Calculated properties

| compound | space group | theory | result |
|---|---|---|---|
| HfO2: monoclinic HfO2 with 1 C, 1 F and 3 H added, and 1 O removed, structure 0db894 | - | PBEsol | energy from the start -3.10 eV |
| SnMe3(NEt2), 250 °C | - | B3LYP-D3(BJ) saddle energies with OrbMol vibrations in transition-state theory | log10 of the selectivity for oxide 8.70 |
| Sn defect in Al30Ga18N48 (−1% strain) | - | HSE (32% exact exchange) | energy over the unstrained binaries 25 meV per cation |
| Lu3HfN4 (lutetium hafnium nitride) | Pm-3m | DFT-PBE | density 12.22 g/cm³; energy above competing phases -21 meV/atom; cohesive energy 6.76 eV/atom; states at Fermi level 0.13 per eV per atom |
| MoRuP | Pnma | DFT-r2SCAN | energy of formation -0.56 eV per atom |
| CeTi2Si | Cmcm | DFT-r2SCAN | density 5.24 g/cm³; energy above competing phases 91 meV/atom; cohesive energy 4.95 eV/atom; states at Fermi level 1.24 per eV per atom |
| lutetium tantalate | I41/a | DD-r²SCANH with spin-orbit coupling | calculated band gap 6.94 eV |
| TlCu2ICl2 | P21/m | r²SCAN+rVV10 | energy of formation -0.69 eV per atom |
| Tl2Ti2O7 (thallium titanium oxide) | Fd-3m | DFT-HSE06 | calculated band gap 0.63 eV |
| intermetallic Li2Nb8Rh7Pt2(001) surface | I4/mmm | r²SCAN+rVV10 | surface energy 0.53 J/m² |
| intermetallic MnNi6Al | Fm-3m | DFT-r2SCAN | volume 11.1 Å³ per atom |
| intermetallic LaAuSn(0001) surface | P63mc | DFT-r2SCAN | surface energy 1.13 J/m² |